| Crystal | Symmetry | Case | Method | Remark | Result |
|---|---|---|---|---|---|
| Zr2Ta2MoC5 | C2/m | P substituting for C (next to 6 Ta), 1 in 15 | BEEF-vdW | - | electronic DOS in a window of about ±0.4 eV centered on the Fermi energy 0.279 states/eV per atom |
| tetragonal Ni5Ga2Sb | I4/mmm | - | DFT-PBEsol | - | electronic DOS in a window of about ±0.4 eV centered on the Fermi energy 0.526 states/eV per atom |
| orthorhombic SnSi3CGe3 | Amm2 | - | AM05 | - | electronic DOS in a window of about ±0.4 eV centered on the Fermi energy 0.264 states/eV per atom |
| monoclinic TiSb3P | Pm | - | DFT-PBEsol | - | electronic DOS in a window of about ±0.4 eV centered on the Fermi energy 0.627 states/eV per atom; highest zone-center phonon frequency of the computed cell 335.8 cm-1 |
| tetragonal Ru3RhAl4 | P4/mmm | tin-on-aluminum substitution (SnAl) (next to 4 Rh and 4 Ru), substituted fraction x = 1/16 | hybrid DFT (HSE06) | doubtful | electronic DOS in a window of about ±0.4 eV centered on the Fermi energy 0.405 states/eV per atom |
| tetragonal Ru2Co2CuAl5 | P4/mmm | neutral antisite ruthenium on the aluminum sublattice (RuAl) (next to 6 Al, 4 Cu and 4 Ru), cell size N_atoms = 40 | DFT (r2SCAN) | - | electronic DOS in a window of about ±0.4 eV centered on the Fermi energy 0.459 states/eV per atom |
| hexagonal Hf3Ti7Ga3Sb3 | P-62m | germanium-on-antimony substitution (GeSb), substituted fraction x = 1/6 | WC | - | electronic DOS in a window of about ±0.4 eV centered on the Fermi energy 0.760 states/eV per atom |
| tetragonal Sr2Pd4SnSb3 | P-4m2 | neutral palladium vacancy (VPd) (site 1 of 3), cell size N_atoms = 30 | DFT (r2SCAN) | - | electronic DOS in a window of about ±0.4 eV centered on the Fermi energy 0.477 states/eV per atom |